We ran DFT-HSE06 on 3C-SiC (space group No. 216) and found that its calculated direct band gap is 5.72 eV. Experiment gives it a smallest direct gap of 6.0 eV (3C, 298 K).
We ran r²SCAN+rVV10 on rubidium gold bromide (RbAuBr₂) (space group No. 166) and found that its shear modulus is 7 GPa and its elastic modulus is 18 GPa.